Computed values

* Sc₂Se₂S (space group C2/m, #12): G₀W₀@r²SCAN (with r²SCAN's spin-orbit coupling added) calculated smallest direct gap from G0W0 with spin-orbit coupling 2.82 eV, calculated difference between the direct and fundamental band gaps (G0W0+SOC) 0.86 eV
* Sr₂ScNbO₆ (space group P2₁/c, #14): G₀W₀@r²SCAN (with r²SCAN's spin-orbit coupling added) calculated smallest direct gap from G0W0 with spin-orbit coupling 5.12 eV, calculated difference between the direct and fundamental band gaps (G0W0+SOC) 0.02 eV
* sodalite-type C4A3: G₀W₀@r²SCAN calculated smallest direct gap from G0W0 with spin-orbit coupling 6.79 eV, calculated difference between the direct and fundamental band gaps (G0W0+SOC) 0.00 eV
* MgTe₂ (magnesium ditelluride) (space group Pbca, #61): G₀W₀@r²SCAN (with r²SCAN's spin-orbit coupling added) calculated smallest direct gap from G0W0 with spin-orbit coupling 2.01 eV, calculated difference between the direct and fundamental band gaps (G0W0+SOC) 0.00 eV